Calculated properties

(001) orthorhombic AlAuNd surface (No. 62), outermost layer Nd, subsurface Au
functional: r²SCAN
out-of-plane displacement of outer neodymium atoms (positive away from the slab centre): -0.07 Å